DFT results

Calculations on S on C's site next to vanadium (V, which isn't a vacancy) on Si's site in 4H-SiC in P63mc (4H polytype, charge +1, spin 1, on the quasi-cubic site of C and the quasi-cubic site of Si, about C3v symmetry, nucleus: C with 4 Si at 1.87 to 1.89 Å, 4.05 Å from the atom with the most spin, mean of 6 alike) with DD-PBE0 on HSE06 geometries yield an isotropic HFCC for ¹³C of 3.25 MHz, a dipolar ¹³C hyperfine coupling constant T (A∥ = a_iso + 2T) of 0.50 MHz and a N↑ − N↓ in the atom's Voronoi cell of 0.007 electrons.